Computed values

formula & symmetry & system & method & remark & uniaxial stress, positive in tension [GPa] \\
\hline
γ-TiCu & - & ε_[110] = -1.5%, uniaxial & PBEsol & doubtful & -2.737 \\
rutile SnO2 & P42/mnm & -3% uniaxial strain along [001], other dimensions held & PBEsol & - & -13.28 \\
cubic ZnS & - & ε_[111] = +1%, uniaxial & LDA & doubtful & 1.190 \\
wurtzite CuI & - & ε_[0001] = +1%, uniaxial & AM05 & doubtful & 0.576 \\
Cs4SnPI3 & P-6m2 & +1.5% uniaxial strain along [0001] & PBE & - & 0.662 \\
Pb$_4$SSe$_3$ & P4/mmm & -4.5% strain along the [001] axis, no transverse cell relaxation & r²SCAN & - & -7.958 \\
Pb$_3$CdSeTe$_3$ & Pmmm & ε_[010] = -1.2%, uniaxial & PBE & - & -1.346 \\
NaCuSe & P4/nmm & -2.4% uniaxial strain along [110] & PBEsol & doubtful & -1.345 \\
intermetallic Co$_5$Cu & P$\bar{6}$2m & ε_[1$\bar{1}$00] = +1.2%, uniaxial & PBEsol & doubtful & 3.357 \\
SnGe$_3$O$_8$ & C2/m & ε_[001] = +0.5%, uniaxial & LDA & doubtful: the cell may not be fully relaxed & 0.945 \\
AgCuO & Cmme & +3.6% uniaxial strain along [001] & PBE & doubtful & 0.465 \\
rubidium gallium copper nitride (RbGaCuN$_2$) & P$\bar{4}$m2 & ε_[001] = +1%, uniaxial & LDA & doubtful & 0.854 \\
intermetallic LiMg$_2$ & P$\bar{3}$m1 & ε_[11$\bar{2}$0] = +0.75%, uniaxial & MEAM (force field) & - & 0.256 \\
Ge$_2$BiSb$_3$Te$_8$ & Cm & +3% strain along the [010] axis, no transverse cell relaxation & r²SCAN & doubtful: the cells may differ in a second way, such as a distortion that only some of them made, so their differences needn't come from the stated change & 2.012 \\
TiSiC$_2$ & R3m & +3.6% strain along the [0001] axis, no transverse cell relaxation & PBEsol & - & 12.48 \\
intermetallic InAl$_5$ & P2/m & ε_[001] = +2.4%, uniaxial & PBE & - & 2.822 \\